Formula & Space group & System & Functional & Result & lab value \\
\hline
NaInS2 & P-4m2, tetragonal & (100) face & DFT (r2SCAN) & surface energy 0.43 J/m2 & - \\
Fe3Pt & P4/mbm, tetragonal & - & DFT (r2SCAN) & density 11.47 g/cm³; energy above competing phases 39 meV/atom; cohesive energy 5.09 eV/atom; states at Fermi level 0.57 per eV per atom & - \\
Sr5GeP2 & C2/c, monoclinic & - & PET-MAD, harmonic, on a structure that the potential relaxed and DFT didn't & lowest optical phonon at Γ (negative if imaginary) by a learned potential -21 cm⁻¹; highest phonon at Γ without the LO shift by a learned potential 241 cm⁻¹; lowest phonon among the waves that double the cell (negative if imaginary) by a learned potential -21 cm⁻¹; most imaginary phonon (negative, or 0 if there is none) by a learned potential -21 cm⁻¹; top of the phonon spectrum by a learned potential 251 cm⁻¹ & - \\
Zn2Sc2S5 & C2/c, monoclinic & - & r²SCAN+rVV10 & formation energy -1.56 eV/atom & - \\
AuBO2 & P2_1, monoclinic & - & DFT (r2SCAN) & formation energy -1.55 eV/atom & - \\
hexagonal gallium telluride & P6_3/mmc, hexagonal & - & r²SCAN+rVV10 & formation energy -0.41 eV/atom & GaTe (C2/m): formation enthalpy -78.8 kJ/mol (298 K, calorimetry) \\
Y2AgCuO4 & P2/c, monoclinic & - & DFT (r2SCAN) & magnetic moment 0.00 μB/atom & - \\
AgCd2FeTe4 & I-42m, tetragonal & - & r²SCAN+rVV10 & volume 31.9 Å³/atom & - \\